First-principles data

Compound & Space group & System & Theory & Remark & Result \\
\hline
bare Si(100) p(2×2) surface with tilted dimers & - & C atom (in CH3Cl2Si; bonded to 3 H and Si) of reacted SiMeCl3 (split into CH3Cl2Si (on Si) and Cl (on Si)), coverage = 0.85/nm2 & PBEsol ΔSCF on r2SCAN+rVV10 geometries & not checked against measurements; other products may be lower & core-level C 1s binding-energy shift (relative to C bonded to 3 H and Si in gaseous SiMeCl3) -1.53 eV \\
free-standing (111) slab of monoclinic (P21/c) HfO2 with 3 cation layers & - & equilibrium in-plane lattice, per-area values based on the as-cut area, adsorbate-free & r2SCAN+rVV10 & not checked against measurements & lower principal in-plane strain from the bulk's lattice (positive if tensile) -3.86 %; higher principal in-plane strain from the bulk's lattice (positive if tensile) -0.25 %; energy gained by relaxing the in-plane lattice 54.5 meV per cation \\
the gas-phase reaction WO2(NEt2)2 → WO2(NEt2) + NEt2 & - & - & PBE0-D3(BJ) & not checked against measurements & bond dissociation enthalpy at 298 K 358.8 kJ/mol; reaction entropy at 298 K and 1 bar 211 J/(mol K) \\
orthorhombic OsYB2 & Pnma & r2SCAN-relaxed structure, b < a < c & PBEsol + Boltzmann transport with a constant mean free path & the same calculation in r2SCAN missed its lab check & apparent carrier density from the size of the mean Hall coefficient at 295 K 5.80 ×10²² cm⁻³; Hall mobility at 295 K per nm of mean free path 0.355 cm²/(V s) \\
amorphous In-Zn oxide (In:Zn = 1:1) & - & In atom (bonded to 6 O; to 5 O without the defect; 3.20 Å from the defect) at interstitial H (charge -1; as H on metal; nearest metals Zn at 1.6 Å, In at 1.9 Å, Zn at 2.4 Å, Zn at 2.7 Å and In at 2.8 Å) & HSE06 on r2SCAN geometries & such values missed their lab check, which had only other elements; a learned potential made the glass; usually not the lowest form at this charge & quadrupole coupling C_Q of ¹¹⁵In -194 MHz \\
gaseous BClI2 & - & name: chlorodiiodoborane & binary-encounter-Bethe (BEB) theory on Hartree-Fock orbitals with an ωB97M-V threshold & not checked against measurements & electron-impact ionization rate coefficient (Maxwellian electrons, kT = 2 eV) 5.8e-16 m³/s; electron-impact ionization rate coefficient (Maxwellian electrons, kT = 3 eV) 4.5e-15 m³/s; electron-impact ionization rate coefficient (Maxwellian electrons, kT = 5 eV) 2.6e-14 m³/s; electron-impact ionization rate coefficient (Maxwellian electrons, kT = 10 eV) 1.2e-13 m³/s \\
CN adsorbed on Al/Sc-terminated Al3Sc(111) & - & - & RPBE//rev-vdW-DF2 & the same calculation in rev-vdW-DF2 missed its lab check; the surface itself rearranges & formation energy (against CH4(g), NH3(g) and H2(g)) 2.73 eV \\
gamma-zirconium monohydride & - & at the r2SCAN equilibrium geometry & HSE06 + Boltzmann transport with a constant mean free path & the same calculation in r2SCAN missed its lab check; the mean Hall coefficient's sign depends on the scattering that is assumed; so anisotropic that a polycrystal's value can lie far from the mean & ordinary weak-field Hall coefficient at 295 K (negative if electron-like) (field along a) -0.694 ×10⁻¹⁰ m³/C; ordinary weak-field Hall coefficient at 295 K (negative if electron-like) (field along c) -1.10 ×10⁻¹⁰ m³/C; ordinary weak-field Hall coefficient at 295 K (negative if electron-like) (averaged over directions) -0.830 ×10⁻¹⁰ m³/C \\
one In atom on a free-standing 1H-TaS2 sheet with an O impurity on one S site of the upper surface & - & - & rev-vdW-DF2 & the same calculation in r2SCAN+rVV10 missed its lab check & binding energy (at its deepest site, against the free atom, positive if bound) 3.26 eV; energy relative to the free atom (at the transition state for passing through) 1.97 eV; energy relative to bulk In (at its deepest site) -0.83 eV; energy relative to bulk In (at the transition state for passing through) 4.39 eV; energy relative to an adatom on the pristine sheet (at its deepest site) -0.07 eV; energy relative to an adatom on the pristine sheet (at the transition state for passing through) 5.15 eV \\
t-phase HfO2 (P42/nmc) with 9.38% Zn (cation-site basis) and 4.69% compensating O vacancies (O-site basis) & - & zero pressure, one Hf29Zn3O61 SQS & HSE06 & not checked against measurements; the tetragonal cell is distorted, and is tetragonal only on average & calculated band gap (counting any defect levels) 5.74 eV \\
Cd-doped monoclinic HfO2 (P21/c) with Cd on 6.25% of cation sites and charge-compensating vacancies on 3.12% of O sites & - & zero pressure, one Hf30Cd2O62 SQS & PBEsol & not checked against measurements & calculated band gap (counting any defect levels) 3.22 eV \\
reaction SiCl2F2* → SiCl2F* + F* on Ru/Si-terminated CsCl-type RuSi(110) & - & - & harmonic transition-state theory on optB88-vdW//rev-vdW-DF2 & the same calculation in rev-vdW-DF2 missed its lab check on barriers; DFT didn't follow the whole path & log10 of the forward rate constant in s⁻¹ (200 °C) 3.2; log10 of the forward rate constant in s⁻¹ (300 °C) 4.8; log10 of the forward rate constant in s⁻¹ (400 °C) 5.9; log10 of the backward rate constant in s⁻¹ (300 °C, per site at unit coverages) -0.5; log10 of the reaction probability per collision from the gas (300 °C) -7.9 \\
melt-quenched amorphous InGaZnO4 (quench rate 3 K/ps) & - & In atom (bonded to 4 O; to 5 O without the defect; 2.27 Å from the defect) at an O vacancy (charge +2; the missing O was bonded to 2 In, 1 Ga and 1 Zn; nearest metals In at 2.3 Å, Zn at 2.4 Å, In at 2.4 Å, Ga at 2.7 Å and Zn at 3.2 Å) & r²SCAN & such values missed their lab check, which had only other elements; a learned potential made the glass & quadrupole coupling C_Q of ¹¹⁵In 373 MHz; field-gradient asymmetry η 0.34 \\
compacted SiO2 glass & - & one Xe atom & transition-state theory on r2SCAN+rVV10 & not checked against measurements; the glass is a bond-switching model; uncertain by an order of magnitude or more; a real film may be far more permeable & log10 of the permeability in mol/(m s Pa) (dilute gas, 25 °C, median over 5 cells) -90.8; log10 of the permeability in mol/(m s Pa) (dilute gas, 200 °C, median over 5 cells) -62.6; log10 of the permeability in mol/(m s Pa) (dilute gas, 400 °C, median over 5 cells) -48.4; log10 of the permeability in mol/(m s Pa) (dilute gas, 900 °C, median over 5 cells) -33.9 \\
gas-phase dissociative electron attachment e⁻ + AlH(OSiMe3) → AlH⁻ + OSiMe3 & - & - & CCSD(T)//ωB97X-D3(BJ) & not checked against measurements & thermochemical threshold energy at 0 K 4.13 eV \\
dissociation of adsorbed CH3C(O)CHCHCHC into adsorbed CH3C(O)CHCCHC and H on Ru(0001) & - & - & optB88-vdW//rev-vdW-DF2 & not checked against measurements & reaction energy (each species adsorbed separately) -0.18 eV \\
anatase TiO2 with 1 Be for Ti and 1 O vacancy in 12 formula units & - & lowest arrangement found, stress-free, space group Cm, the ideal anatase cell's axes a ≤ b & PBEsol & the same calculation in r2SCAN+rVV10 missed its lab check & soft-mode frequency along a 79 cm-1; soft-mode frequency along b 287 cm-1; soft-mode frequency along c 336 cm-1; soft-mode share of the ionic permittivity along a 0.32; soft-mode share of the ionic permittivity along b 0.14; soft-mode share of the ionic permittivity along c 0.29 \\
clean monoclinic ZrO2(-111) slab & - & Cl atom (in Cl3Hf; bonded to Hf, and to Zr of the surface; Cl-Hf 2.49 Å, Cl-surface Zr 2.81 Å) of the adsorbed product of the step HfCl4 → HfCl3* + Cl*, coverage = 0.75/nm2 & HSE06 ΔSCF on r2SCAN+rVV10 geometries & its lab check passed, but had no case like this; the product may have lower forms & core-level Cl 2p3/2 binding energy (from the vacuum level of the adsorbate-free surface, calibrated to one measured line) 204.26 eV \\
NiOCp adsorbed on Ni(111) & - & - & rev-vdW-DF2 & - & net Bader charge on the adsorbate -0.90 e; work function change on adsorption (one adsorbate per 0.85 nm²) -1.07 eV; highest harmonic wavenumber of the adsorbate 3061 cm-1 \\
hcp magnesium & - & single-crystalline, (10-11) top surface, in-plane current with I ⟂ [-12-10], specularity parameter p = 0 at all surfaces & r2SCAN + a Boltzmann size-effect model & not checked against measurements & square-wire resistivity at 295 K (5 nm wide) 22.5 μΩ cm; square-wire resistivity at 295 K (10 nm wide) 13.2 μΩ cm; square-wire resistivity at 295 K (20 nm wide) 8.43 μΩ cm \\
monoclinic (P21/c) HfO2 with Y on 12.5% of the cation sites and Ta on 12.5% of the cation sites & - & stress-free, one quasi-random Hf24Y4Ta4O64 cell & LDA & not checked against measurements & calculated band gap (counting any defect levels) 3.39 eV \\
a-In–Ga–Zn–O with cation ratio In:Ga:Zn = 1:2:1 & - & Ga atom (bonded to 5 O; 3.82 Å from the defect) at an O vacancy holding two H (charge 0; as two H on metals; the missing O was bonded to 1 In, 2 Ga and 1 Zn; nearest metals Ga at 1.8 Å, Ga at 2.1 Å, In at 2.1 Å, Zn at 2.6 Å and Zn at 3.6 Å) & r²SCAN & such values missed their lab check; a learned potential made the glass & quadrupole coupling C_Q of ⁷¹Ga 26.3 MHz; field-gradient asymmetry η 0.08 \\
rhombohedral Sn4P3 (tetratin triphosphide) & R-3m & at the r2SCAN equilibrium geometry & r2SCAN+SOC + Boltzmann transport with a constant mean free path & not checked against measurements & transverse orbital magnetoresistance Δρ/ρ (averaged over three axes, with field times mean free path at 100 T nm) 4.5 %; transverse orbital magnetoresistance Δρ/ρ (averaged over three axes, with field times mean free path at 1000 T nm) 87 %; longitudinal orbital magnetoresistance Δρ/ρ (averaged over three axes, with field times mean free path at 100 T nm) 2.2 %; longitudinal orbital magnetoresistance Δρ/ρ (averaged over three axes, with field times mean free path at 1000 T nm) 42 % \\
α-alumina & - & Os substitutional on Al (OsAl), spin state with total moment 2 μB for defect charge +3 and 3 μB for defect charge +2 & HISS & such values missed their lab check & relaxation energy (charge +3, from the geometry of charge +2) 1.10 eV; Huang Rhys factor (charge +3, from the geometry of charge +2) 14; effective phonon energy (charge +3, along the +3/+2 configuration coordinate) 70 meV; relaxation energy (charge +2, from the geometry of charge +3) 1.23 eV; Huang Rhys factor (charge +2, from the geometry of charge +3) 15; effective phonon energy (charge +2, along the +3/+2 configuration coordinate) 72 meV \\
amorphous In-Ga-O with In:Ga = 3:1 & - & O atom (bonded to 2 In and 1 Ga; 2.12 Å from the defect) at interstitial H (charge +1; as a hydroxyl; nearest metals Ga at 2.5 Å, In at 2.7 Å, Ga at 2.9 Å, Ga at 3.2 Å and In at 3.2 Å) & LAK on r2SCAN geometries & such values missed their lab check; a learned potential made the glass & quadrupole coupling C_Q of ¹⁷O 3.64 MHz \\
O vacancy in the vicinity of the a-In3GaZn2O8/a-HfO2 interface & - & 1.4 Å into the amorphous HfO2 from interface 2, total charge 0, reaction: the O vacancy + H2 → 2 H on its cations & RPBE & one path at one site in one model; the H2 is bound to the site; the start is hardly a minimum; not checked against measurements & forward barrier 0.05 eV; reaction energy (final less initial state) -1.05 eV \\
Li2PdIn & F-43m & - & PBEsol & not checked against measurements & electron-phonon coupling constant λ 0.371; transport electron-phonon coupling constant λ_tr 0.379; logarithmic average phonon energy ω_log 11.6 meV \\
Co-for-Si substitution at the (011) twin boundary of C54-TiSi2 & - & coverage of 3.53 solute atoms per nm², with c the longest axis and a the shortest & PBEsol & the functionals differ on the solute's moment & magnetic moment of the Co solute 0.08 μB \\
the gas-phase dissociative electron attachment e⁻ + GeH3(OiPr) → GeH3 + OiPr⁻ & - & - & ωB97M-V//ωB97X-D3(BJ) & not checked against measurements & thermochemical threshold energy at 0 K 1.97 eV \\
reaction Al(CH2CHCH2)(N(CH3)2)2* → Al(N(CH3)2)2* + CH2CHCH2* on Al/Co-terminated CoAl(110) & - & - & RPBE//rev-vdW-DF2 & - & energy of the transition state relative to the gas-phase reactant -0.69 eV \\
CH2CHCH(ads) → CHCHCH(ads) + H(ads) on Si-terminated PtSi(011) (axes b < a < c) & - & - & r2SCAN+rVV10//rev-vdW-DF2 & the same calculation in rev-vdW-DF2 missed its lab check; the barrier may be too low, as DFT didn't follow the whole path & activation barrier from the adsorbed reactant 1.66 eV \\
polar orthorhombic (Pca21) Hf0.5Zr0.5O2 with Ge on 6.25% of the cation sites & - & (001) film at +1% biaxial strain, one quasi-random Hf15Zr15Ge2O64 cell, uniform polarization reversal through the tetragonal structure & HSE06 on r2SCAN+rVV10 geometries & the tetragonal structure is distorted & calculated band gap (at the transition state) 5.75 eV \\